First-principles data

a shorted capacitor of polar (Pca21) Hf0.5Zr0.5O2 (001) between W(110) electrodes, 8 cation planes thick, ordered alloy, at +1% biaxial strain, bcc W strained to fit the film, abrupt single-domain model, polarization counted from cubic fluorite, at the interface that the polarization points toward by r2SCAN+rVV10 (remark: not checked against measurements) => areal density of contacts between hafnium in the film and tungsten in the electrode 14.8 per nm², length of the shortest contact between hafnium in the film and tungsten in the electrode 2.85 Å, mean contact distance between the film's hafnium and the electrode's tungsten atoms 3.30 Å